Simulation summary

Q: What does r2SCAN meta-GGA give for F at an interstitial site next to H at an interstitial site in monoclinic HfO2 in #14 (charge 0, C1 symmetry, local vibrational mode: the highest of 2, mainly a stretch of O-H)?
A: The deuterium isotopic shift Δν in the harmonic approximation (D substituted for the defect H) is -981.6 1/cm, the harmonic isotopic frequency ratio ω_H/ωD (D substituted for the H atom of the defect) is 1.375 and the Δω_harm (¹⁶O → ¹⁸O at an O site 0.97 Å from the defect H) is -11.2 1/cm.

Task: estimate the r2SCAN meta-GGA result for a C interstitial next to N at an interstitial site in 4H-SiC (4H polytype, charge -1, C1 symmetry, local vibrational mode: the 6th highest of 7, in a phonon gap) (remark: its lab check passed, but had no case like this).
Answer: harmonic wavenumber shift Δν for ¹⁵N-for-¹⁴N substitution at the defect's nitrogen atom -3.0 1/cm